With HSE06-D3(BJ)//r2SCAN+rVV10, we obtain for PH3 adsorbed on amorphous SiO2 with 4.1 OH per nm² (1.45 nm² cell) (remark: not checked against measurements; one patch of a glass that a learned potential made; the slab has a lower form) a non-dissociative adsorption energy (negative if bound) of -0.56 eV.

Calculations on butyl(dimethylamino)dimethylsilane adsorbed on bare Cu(111) (1.48 nm² cell) with optB88-vdW//r2SCAN+rVV10 (remark: not checked against measurements) yield a non-dissociative adsorption energy (negative if bound) of -1.15 eV.

With HSE06-D3(BJ)//r2SCAN+rVV10, we obtain for Mo(CO)6 adsorbed on a full inhibitor layer of HCOOH (bound by HCOOH + NH2* → CHO2* + NH3; 4.3 per nm²) on a-Si₃N₄ with an areal density of 4.3 per nm² for NH₂ and 4.3 per nm² for NH (1.16 nm² surface unit cell) (remark: not checked against measurements; one patch of a glass that a learned potential made; the slab has a lower form) a non-dissociative adsorption energy (negative if bound) of -0.63 eV.

With optB88-vdW//r2SCAN+rVV10, we obtain for MoOCl4 adsorbed on Ru(0001) with a (2×2) overlayer of 0.25 ML O in hcp hollow sites (1.01 nm² surface unit cell) (remark: not checked against measurements) a non-dissociative adsorption energy (negative if bound) of -2.97 eV.

With RPBE//r2SCAN+rVV10, we obtain for isopropanol adsorbed on clean (110) facet of W (1.13 nm² surface unit cell) (remark: not checked against measurements) a non-dissociative adsorption energy (negative if bound) of -0.28 eV.

Calculations on pentakis(dimethylamido)tantalum adsorbed on TiN(111) with a full monolayer of O at the next-layer N lattice sites and 1/3 ML H bonded to O (0.93 nm² surface unit cell) with optB88-vdW//r2SCAN+rVV10 (remark: not checked against measurements) yield a non-dissociative adsorption energy (negative if bound) of -1.34 eV.

Calculations on HfCl4 adsorbed on a full inhibitor layer of trimethoxy(phenyl)silane (bound by SiPh(OMe)3 + H* → SiC8H11O2* + CH4O; 2.5 per nm²) on a-HfO₂ (6.7 OH/nm²) (1.19 nm² surface unit cell) with r2SCAN+rVV10 (remark: not checked against measurements; one patch of a glass that a learned potential made) yield a non-dissociative adsorption energy (negative if bound) of -0.99 eV.

Calculations on MoO2Cl2 adsorbed on a full inhibitor layer of trichloro(propyl)silane (bound by Si(nPr)Cl3 + H* → SiC3H7Cl2* + HCl; 2.7 per nm²), less one molecule per cell, on amorphous Al2O3 with 7.2 OH per nm² (1.11 nm² cell) with optB88-vdW//r2SCAN+rVV10 (remark: not checked against measurements; one patch of a glass that a learned potential made; the slab has a lower form) yield a non-dissociative adsorption energy (negative if bound) of -1.11 eV.

With rev-vdW-DF2//r2SCAN+rVV10, we obtain for MoCl5 adsorbed on a full inhibitor layer of ethanol (bound by EtOH → C2H5O* + ½ H2; 5.9 per nm²), less one molecule per cell, on clean (110) facet of Mo (1.54 nm² surface unit cell) (remark: not checked against measurements; the inhibitors move aside, over an unknown barrier; the reference layer relaxed to a lower form) a non-dissociative adsorption energy (negative if bound) of -4.86 eV.